First-principles data

crystal  case  functional  remark  result
shorted metal-ferroelectric-metal structure of Pca2_1 Hf0.5Zr0.5O2(111) with Ru(0001) as top and bottom electrodes  6 cation planes thick, ordered alloy, hcp Ru strained to fit the film, abrupt single-domain model, polarization counted from cubic fluorite, with 1 O removed for each outermost cation at its top interface, polarized toward the top interface, at the interface that the polarization points toward  r2SCAN+rVV10  not checked against measurements  areal density of contacts from the film's Zr to the electrode's Ru 22.1 per nm²; shortest length of contacts from the film's Zr to the electrode's Ru 2.51 Å; mean length of contacts from the film's Zr to the electrode's Ru 3.14 Å; areal density of contacts from the film's Hf to the electrode's Ru 17.7 per nm²; shortest length of contacts from the film's Hf to the electrode's Ru 2.68 Å; mean length of contacts from the film's Hf to the electrode's Ru 3.01 Å
shorted FeCAP made of (001)-oriented Pca21 ZrO2 and (100)-oriented, oxygen-terminated RuO2 electrodes  8 cation planes thick, rutile RuO2 strained to fit the film, abrupt single-domain model, polarization counted from cubic fluorite, polarity named as it started, at the interface that the polarization points away from  r2SCAN+rVV10  not checked against measurements; the film's middle turned into the tetragonal phase; an electrode reconstructed; the film reconstructed here  areal density of contacts from the film's Zr to the electrode's Ru 15.0 per nm²; shortest length of contacts from the film's Zr to the electrode's Ru 2.88 Å; mean length of contacts from the film's Zr to the electrode's Ru 3.34 Å